Simulation summary

At the PBEsol level, triclinic Pb7ZnZr8O24 [No. 1] shows a density of 7.61 g cm⁻³ and an energy above the convex hull of competing phases of 62 meV/atom.
According to r²SCAN, cubic Al3Si [No. 221] has a density of 2.95 g cm⁻³, an energy above the convex hull of competing phases of 155 meV/atom, a cohesive energy per atom of 3.71 eV atom⁻¹ and a total density of states (TDOS) at EF of 0.36 per eV per atom.
At the r²SCAN level, hexagonal YMgAg [No. 189] shows a density of 5.23 g cm⁻³, an energy above the convex hull of competing phases of -25 meV/atom, a cohesive energy per atom of 3.19 eV atom⁻¹ and a total density of states (TDOS) at EF of 0.80 per eV per atom.
Experiment gives Bi2Te2S (R-3m) a density of 7.4 g/cm³ (tetradymite). According to vdW-DF3-opt2, tetradymite (Bi2Te2S) has a density of 7.42 g cm⁻³ and an energy above the convex hull of competing phases of -13 meV/atom.
According to r²SCAN, monoclinic Cu2CdGeSe2S2 [No. 5] has a density of 5.19 g cm⁻³, an energy above the convex hull of competing phases of 12 meV/atom and a cohesive energy per atom of 3.43 eV atom⁻¹.
At the r²SCAN level, monoclinic Ti6N5 [No. 12] shows a density of 5.23 g cm⁻³, an energy above the convex hull of competing phases of -31 meV/atom, a cohesive energy per atom of 6.59 eV atom⁻¹ and a total density of states (TDOS) at EF of 0.45 per eV per atom.
At the revTPSS level, Ti2Ga [P63/mmc] shows a density of 5.84 g cm⁻³ and a total density of states (TDOS) at EF of 1.19 per eV per atom.
At the r²SCAN+U level, βII-Li2FeSiO4 shows a density of 3.27 g cm⁻³ and an energy above the convex hull of competing phases of -24 meV/atom.
When CsBaI3 (phase not stated) is measured, the density is 4.8 g/cm³ (single crystal, Eu-doped). At the r²SCAN+rVV10 level, orthorhombic CsBaI3 [No. 63] shows a density of 4.27 g cm⁻³, an energy above the convex hull of competing phases of 48 meV/atom and a cohesive energy per atom of 3.42 eV atom⁻¹.
At the r²SCAN+rVV10 level, tetragonal Ag2MgSnSe4 [No. 121] shows a density of 5.19 g cm⁻³, an energy above the convex hull of competing phases of 32 meV/atom and a cohesive energy per atom of 3.35 eV atom⁻¹.
At the r²SCAN+rVV10 level, trigonal Fe7Co2 [No. 164] shows a density of 8.28 g cm⁻³, an energy above the convex hull of competing phases of 10 meV/atom, a cohesive energy per atom of 5.05 eV atom⁻¹ and a total density of states (TDOS) at EF of 0.32 per eV per atom.
At the r²SCAN+rVV10 level, monoclinic BaPt(PO4)2 [No. 12] shows a density of 5.45 g cm⁻³, an energy above the convex hull of competing phases of -4 meV/atom and a cohesive energy per atom of 5.45 eV atom⁻¹.
At the r²SCAN+U level, triclinic Li4Mn2(PO4)3 [No. 2] shows a density of 2.95 g cm⁻³ and an energy above the convex hull of competing phases of 37 meV/atom.
Experimentally, Sb2S3 (Pnma) has a density of 4.64 g/cm³ (orthorhombic) and a cohesive energy of 3.12 eV per atom (heats of formation). According to r²SCAN+rVV10, stibnite (Sb2S3) [Pnma] has a density of 4.38 g cm⁻³ and a cohesive energy per atom of 3.25 eV atom⁻¹.
According to r²SCAN+rVV10, monoclinic Hg8Cd3PtTe8S4 [No. 8] has a density of 7.46 g cm⁻³, an energy above the convex hull of competing phases of 124 meV/atom and a cohesive energy per atom of 2.24 eV atom⁻¹.
At the r²SCAN+D4 level, triclinic Ge4Te3Se [No. 2] shows a density of 5.65 g cm⁻³ and an energy above the convex hull of competing phases of 51 meV/atom.